Relaxed structures from a DFT study of an O vacancy near the interface of HfO2/SiO2 on Si(110)

They can include metastable forms and reference structures, such as a clean host or a free molecule. Learned potentials proposed many of the starting structures, and made any amorphous part.

A reaction's end (H5Hf34O129Si122, charge +1), relaxed in HSE06:
290
Lattice="10.8885 0 0 0 11.549 0 -0.6497 0.8591 35.8661" pbc="T T T"
Si 2.421 5.843 0.191
Si 8.044 5.99 0.313
Si 1.197 7.897 0.336
Si 6.742 7.968 0.287
Si 2.568 9.85 0.264
Si 6.791 3.952 0.385
Si 7.931 10.033 0.36
Si 6.528 0.375 0.546
Si 2.615 2.125 0.496
Si 1.264 0.213 0.595
Si 8.136 2.041 0.552
Si 1.137 3.929 0.565
Si 3.955 5.952 2.1
Si 5.333 7.897 2.203
Si 3.916 9.788 2.24
Si 5.379 4.055 2.302
Si 9.371 5.97 2.298
Si 10.753 7.908 2.306
Si 9.363 9.846 2.291
Si 5.209 0.194 2.422
Si 3.96 2.165 2.404
Si 10.802 0.159 2.494
Si 9.473 2.087 2.451
Si 10.727 4.046 2.472
Si 2.627 5.975 4.132
Si 6.694 4.058 4.249
Si 8.038 5.984 4.226
Si 1.225 7.88 4.227
Si 6.651 7.882 4.173
Si 2.603 9.783 4.221
Si 8.028 9.797 4.231
Si 6.674 0.171 4.259
Si 2.575 2.144 4.294
Si 8.018 2.104 4.284
Si 1.244 4.077 4.328
Si 1.282 0.172 4.354
Si 3.957 5.965 6.109
Si 9.396 5.974 6.148
Si 5.319 7.881 6.106
Si 3.974 9.801 6.148
Si 5.319 0.184 6.167
Si 10.758 0.178 6.219
Si 3.974 2.119 6.174
Si 9.403 2.113 6.201
Si 5.325 4.046 6.157
Si 10.755 4.052 6.234
Si 10.775 7.881 6.164
Si 9.396 9.798 6.165
Si 8.028 5.969 8.049
Si 6.657 7.88 8.029
Si 2.61 2.111 8.085
Si 8.05 2.109 8.134
Si 1.251 4.03 8.145
Si 6.683 4.032 8.081
Si 2.612 5.947 8.072
Si 1.269 7.89 8.07
Si 2.621 9.809 8.088
Si 8.024 9.802 8.09
Si 1.261 11.726 8.104
Si 6.674 11.739 8.085
Si 9.475 5.974 9.891
Si 5.272 7.866 9.925
Si 3.928 2.121 10.027
Si 9.464 2.099 10.043
Si 5.34 4.009 10.014
Si 3.948 5.914 10.031
Si -0.094 7.906 9.976
Si 9.407 9.812 10.008
Si -0.109 11.711 10
Si 5.299 11.738 9.991
Si -0.109 4.055 10.076
Si 3.947 9.809 10.052
Si 6.755 7.825 11.708
Si 6.892 3.995 11.802
Si 8.134 5.956 11.758
Si 2.422 2.181 11.866
Si 1.285 7.851 11.883
Si 8.017 9.8 11.922
Si 1.231 11.72 11.914
Si 6.682 11.762 11.874
Si 8.142 2.034 11.985
Si 2.606 5.936 12.002
Si 2.596 9.804 12.027
Si 1.077 4.073 12.133
Si 5.436 4.101 13.543
Si 5.176 0.437 13.637
Si 3.89 2.363 13.595
Si 5.526 7.973 13.631
Si -0.1 7.741 13.738
Si 4.149 6.013 13.803
Si 9.276 5.951 13.777
Si 9.487 9.668 13.779
Si 4.228 9.862 13.761
Si -0.112 11.68 13.826
Si 9.246 1.902 14.11
Si 10.485 3.981 14.134
O 6.639 8.341 14.799
H 5.889 0.762 14.874
H 8.299 6.162 14.88
O 3.315 2.807 15.111
O 5.67 3.954 15.213
O 0.783 7.772 15.173
O 3.566 5.501 15.289
O 8.276 1.5 15.402
O 8.908 9.444 15.386
O 4.124 9.489 15.394
O 0.259 4.236 15.646
Si 4.14 4.047 15.84
Si 7.333 9.255 15.918
Si 0.989 11.518 15.894
O 6.881 10.805 16.034
H 10.098 9.928 16.145
O 2.52 11.2 16.277
O 0.202 10.048 16.433
Si 7.63 0.593 16.606
Si 0.89 8.483 16.585
Si 3.399 9.915 16.742
O 0.539 1.074 16.93
O 2.364 8.717 17.118
Si -0.16 4.458 17.182
O 9.361 5.321 17.338
O 7.151 8.52 17.316
O 4.054 3.929 17.422
O 6.549 1.408 17.508
O 8.802 11.6 17.591
O -0.044 7.925 17.721
O 10.424 3.083 17.96
O 1.004 5.225 18.003
O 4.311 10.13 18.05
Si 0.503 1.859 18.331
O 7.01 5.898 18.599
Si 8.594 5.734 18.678
O 1.942 2.264 18.951
Si 6.506 1.816 19.09
O 8.941 7.315 19.123
Hf 6.813 7.942 19.166
O 7.277 3.191 19.313
Hf 3.644 3.711 19.331
Si 10.439 7.952 19.281
Hf 9.103 11.123 19.485
O -0.093 0.951 19.564
Si 1.198 5.487 19.612
O 4.737 8.012 19.585
Si 4.165 9.586 19.602
O 4.998 2.057 19.725
O 2.782 5.553 19.82
O 7.694 9.625 19.844
O 7.275 0.635 19.937
O 10.355 9.417 19.948
O 0.524 6.917 20.028
O 8.956 4.987 20.065
O 2.684 9.844 20.14
O 0.529 4.295 20.464
O 4.984 4.811 20.468
O 5.213 10.236 20.634
Hf 6.95 4.565 20.71
O 6.649 6.753 20.971
Hf 1.576 1.464 21.059
O 2.974 2.941 21.098
Hf 4.437 6.676 21.393
O 9.009 11.296 21.507
Hf 6.882 10.79 21.573
O 3.131 12.044 21.808
Hf 10.053 4.659 21.911
Hf 4.553 2.107 21.987
O 6.351 3.077 22.041
O 3.042 7.986 21.992
O 0.677 11.209 21.983
O 9.498 7.48 22.075
Hf 9.957 9.455 22.238
Hf 2.444 10.01 22.154
O 8.035 5.057 22.487
O 7.738 9.231 22.558
O 5.63 12.011 22.621
O 9.41 2.9 22.701
O 0.982 2.165 22.809
O 3.382 5.597 22.762
Hf 7.692 7.144 22.796
O 0.487 5.563 22.948
O 0.911 8.793 22.948
O 5.564 7.416 23.07
Hf 10.106 0.898 23.252
Hf 1.745 6.983 23.439
O 3.727 2.912 23.7
Hf 7.53 2.914 23.748
O 3.761 10.018 23.753
O 8.196 0.997 23.868
O 9.744 10.506 23.888
O 5.952 4.691 24.438
Hf 3.989 4.868 24.521
Hf 4.859 8.492 24.624
O 6.258 10.118 24.637
Hf 4.947 11.675 24.582
Hf 1.889 2.307 24.733
O 8.3 6.738 24.731
O 6.017 1.877 24.798
O 3.311 7.105 24.804
O 0.176 1.162 25.006
O 3.113 0.79 25.248
O 2.07 4.29 25.252
O 0.668 6.799 25.339
Hf 8.246 10.529 25.435
O 7.921 3.526 25.636
Hf 7.124 5.449 26.008
O 5.834 7.087 25.987
O 9.665 9.197 25.987
Hf 9.779 7.323 26.105
O 8.884 12.023 26.467
O 3.873 5.418 26.646
O 4.479 9.227 26.593
O 5.231 11.807 26.635
Hf 6.418 2.35 26.747
Hf 1.733 5.681 26.803
O 1.584 2.059 26.88
O 7.339 9.859 27.1
Hf -0.112 12.076 27.055
O 4.393 2.567 27.212
O 8.568 6.133 27.309
Hf 3.231 0.81 27.413
O 6.208 4.283 27.401
O 1.719 10.842 27.373
Hf 4.437 7.336 27.466
O 0.13 4.677 27.569
O 2.427 7.545 27.596
Hf 5.68 10.207 27.923
O -0.138 7.418 27.962
Hf 1.102 9.044 28.273
Hf 4.382 4.191 28.436
O 6.831 1.642 28.509
O -0.435 1.765 28.483
O 2.444 4.561 28.466
O -0.505 10.461 28.493
Hf 1.022 3.056 28.706
O 5.318 8.504 28.938
Hf 9.754 5.682 28.978
O 4.885 6.067 29.035
O 4.268 11.442 29.011
O 2.622 1.843 29.26
O 8.247 4.627 29.728
O 8.055 11.31 29.678
Si 9.517 10.66 29.861
Si 7.312 1.168 29.965
O 0.185 4.359 30.132
O 1.736 8.954 30.073
O 4.665 3.304 30.335
O 9.23 9.201 30.388
Hf 4.096 1.147 30.591
O 8.327 2.204 30.643
O 9.713 6.762 30.631
Hf 5.348 7.23 30.646
O 6.019 0.914 30.89
O -0.457 11.505 30.883
O 7.21 7.585 31.04
Si 8.167 3.755 31.077
Si 8.773 7.918 31.224
O 3.983 8.405 31.385
Si 2.39 8.496 31.499
O 0.426 2.333 31.632
Si 0.049 3.914 31.704
Si 5.188 4.056 31.73
O 4.827 5.602 31.714
O 6.785 3.919 31.882
O 1.793 7.053 31.925
Si -0.208 0.917 32.139
O 9.388 4.1 32.108
O 3.306 11.784 32.133
O 1.108 4.667 32.659
O 1.986 9.532 32.655
O 4.442 3.119 32.846
O 8.987 8.306 32.779
O 9.308 1.128 32.96
Si 2.29 11.037 33.144
O 0.883 11.818 33.119
Si 1.299 6.197 33.19
O -0.166 6.614 33.692
Si 9.592 7.667 34.107
Si 8.991 1.149 34.534
Si 4.385 3.064 34.473
O 2.287 6.403 34.481
O 2.755 10.93 34.706
O 8.442 6.873 34.916
O 8.199 11.33 34.919
O 5.069 1.696 35.027
O 8.181 2.491 34.962
O 2.846 3.067 34.963
O 5.148 4.408 34.985
O -0.615 8.818 35.02
H 5.193 8.797 34.961
O -0.489 1.231 35.279
H -0.462 4.611 35.299
